First-principles data

r²SCAN run on Ta2Ni8Cu2Zn5Al3 (No. 160) finished: formation energy = -0.34 eV/atom
r²SCAN+U run on MnSnO3 (No. 161) finished: magnetic moment = 0.00 μB/atom